Calculated properties

The recoil ejection of OH from the surface of rearranged form of amorphous HfO2 with F, then modified (added HF: 0.8 per nm²) (kick along the outward normal to the group OH as a whole, which has 2 O-Hf bonds to the surface and whose O lies 2.52 Å below the highest atom, 1.19 nm² cell at 0 K) was studied in r2SCAN molecular dynamics (remark: not checked against measurements; a learned potential made the glass; the threshold for a recoil of one of its atoms alone could be quite different), where its min. recoil energy required for ejection equals 10.7 eV and its minimum recoil energy for ejection over the removal energy at frozen geometry equals 1.63.
Within G0W0@ωB97X-D3(BJ)//ωB97X-D3(BJ), gaseous In(tBu)2 (name: bis(tert-butyl)indium) (remark: not checked against measurements) is found to have a binding energy of occupied level 13, counted from the highest, with levels of like energy grouped of 17.7 eV, a binding energy of occupied level 14, counted from the highest, with levels of like energy grouped of 22.1 eV, a binding energy of occupied level 15, counted from the highest, with levels of like energy grouped of 23.4 eV, a binding energy of occupied level 16, counted from the highest, with levels of like energy grouped of 23.7 eV and a binding energy of occupied level 17, counted from the highest, with levels of like energy grouped of 24.9 eV.